Simulation summary

NpTlNa₂Br₆ in R3 by r2SCAN+U -> nearest-neighbour Np–Br distance 2.92 Å, nearest-neighbour Na–Br distance 2.93 Å, nearest-neighbour Tl–Br distance 3.24 Å
GaCaBa₂Te₅ in Cmc2₁ by r2SCAN+rVV10 -> nearest-neighbour Ga–Te distance 2.62 Å, nearest-neighbour Ca–Te distance 3.04 Å, nearest-neighbour Ba–Te distance 3.39 Å
IrZnCa₂O₆ in C2/m by r²SCAN -> nearest-neighbour Ir–O distance 1.93 Å, nearest-neighbour Zn–O distance 2.05 Å, nearest-neighbour Ca–O distance 2.30 Å
In₃RuLa₈ in P6₃mc by r²SCAN -> nearest-neighbour La–Ru distance 2.78 Å, nearest-neighbour La–In distance 3.26 Å, distance between nearest lanthanum atoms 3.45 Å
C₂₀H₂₀Cl₄CuN₁₄ in P-1 by r2SCAN+rVV10 -> nearest-neighbour N–H distance 1.02 Å, nearest-neighbour C–H distance 1.08 Å, nearest-neighbour C–N distance 1.15 Å, distance between nearest nitrogen atoms 1.30 Å, nearest-neighbour C–Cl distance 1.71 Å, nearest-neighbour Cu–N distance 1.98 Å
Cu₅Zr in P6/mmm by r²SCAN -> distance between nearest copper atoms 2.41 Å, nearest-neighbour Zr–Cu distance 2.78 Å
Co₂La₂Cl in P-6m2 by r²SCAN -> distance between nearest cobalt atoms 2.33 Å, nearest-neighbour La–Co distance 3.03 Å, nearest-neighbour La–Cl distance 3.26 Å
Cs2LiAmI6 in Fm-3m by r2SCAN+rVV10 -> nearest-neighbour Li–I distance 2.92 Å, nearest-neighbour Am–I distance 3.06 Å, nearest-neighbour Cs–I distance 4.23 Å
Zn₂NaRb₇O₆ in P-1 by r²SCAN -> nearest-neighbour Zn–O distance 1.88 Å, nearest-neighbour Na–O distance 2.36 Å, nearest-neighbour Rb–O distance 2.66 Å
Pt₆MnY in P4/mmm by r²SCAN -> nearest-neighbour Mn–Pt distance 2.76 Å, distance between nearest platinum atoms 2.76 Å, nearest-neighbour Y–Pt distance 2.84 Å
FeAg₃F₇ in Cm by r2SCAN+U -> nearest-neighbour Fe–F distance 1.91 Å, nearest-neighbour Ag–F distance 2.11 Å
NaKAs₃ in Fmmm by r2SCAN+rVV10 -> distance between nearest arsenic atoms 2.39 Å, nearest-neighbour Na–As distance 3.11 Å, nearest-neighbour K–As distance 3.43 Å